Calculated properties

## Rh (space group Fm-3m, #225), S_Rh
r²SCAN results
remark: not checked against measurements
site energy of S relative to its most favourable site, E_f − E_f,min: 0.00 eV

## Ru (space group P63/mmc, #194), S_Ru
GGA-PBEsol results
remark: not checked against measurements
site energy of S relative to its most favourable site, E_f − E_f,min: 0.00 eV

## Al3Sc (space group Pm-3m, #221), S substituting for Sc in an off-center position
RPBE results
remark: not checked against measurements
relative formation energy of S (most stable site = 0) under extreme Al-rich conditions, at which a native defect forms at no energy cost: 0.00 eV
relative formation energy of S (most stable site = 0) under extreme Sc-rich conditions, at which a native defect forms at no energy cost: 2.56 eV
formation energy relative to the most stable S site, at the midpoint of the chemical potential range: 1.08 eV

## MoSi2 (space group I4/mmm, #139), S_Si
r²SCAN results
remark: not checked against measurements
relative formation energy of S (most stable site = 0) under extreme Mo-rich conditions, at which a native defect forms at no energy cost: 0.00 eV
relative formation energy of S (most stable site = 0) under extreme Si-rich conditions, at which a native defect forms at no energy cost: 1.13 eV
formation energy relative to the most stable S site, at the midpoint of the chemical potential range: 0.00 eV